Calculated properties

Mg2Pd2Sc (space group C2/m) | r²SCAN | elastic tensor component C46 -14.2 GPa
VMoF6 (space group R-3) | r2SCAN+U | elastic tensor component C11 59.8 GPa | elastic tensor component C12 -5.8 GPa | elastic tensor component C13 30.4 GPa | elastic tensor component C33 82.1 GPa | elastic tensor component C44 52.7 GPa | elastic tensor component C14 -26.7 GPa
ScGeTe3 (space group P21/m) | r2SCAN+rVV10 | elastic tensor component C44 18.9 GPa | elastic tensor component C55 11.0 GPa | elastic tensor component C66 1.0 GPa | elastic tensor component C15 -1.8 GPa | elastic tensor component C25 -5.2 GPa | elastic tensor component C35 4.0 GPa
As4V5 (space group I4/m) | r²SCAN | elastic tensor component C16 2.5 GPa